Calculated properties

crystal, symmetry, case, functional, remark, result
Y3LuB4, Cm, +1.6% biaxial strain in the (001) plane, r2SCAN, -, first-shell Y bond distance (max.) 2.747 angstrom; out-of-plane strain normal to (001) -0.987 %
rhombohedral Bi2Ga7P2Sb3, "R3m, No. 160", -, SevenNet-l3i5 (machine-learned potential), -, softest optical mode frequency at q = 0 (negative if unstable) 22.25 cm-1
monoclinic ordered Mo0.5W0.5S3, "C2/m, No. 12", -, PET-MAD-S 1.6 (machine-learned potential), doubtful: the cell and its end members may not have kept one structure, energy relative to the composition-weighted average of MoS3 and WS3 in their Imma forms -0.583 meV/atom
orthorhombic ordered AlP0.2As0.2Sb0.6, "Imm2, No. 44", at 3 GPa, DSH, -, calculated E_g^dir 1.684 eV
BaPtTlSn2, Imm2, -, r2SCAN, without LO-TO splitting, highest phonon wavenumber at q = 0 (without LO–TO splitting) 167 cm-1
hexagonal Nb2ScZn6, "P6/mmm, No. 191", -, PET-OMat-S (machine-learned potential), -, softest optical mode frequency at q = 0 (negative if unstable) 91.94 cm-1
B7P4Sb3, R3m, -, PBEsol, without LO-TO splitting, highest phonon wavenumber at q = 0 (without LO–TO splitting) 784 cm-1
CuIr2, P-3m1, -, LDA, -, average volume per atom 13.2 Å^3/atom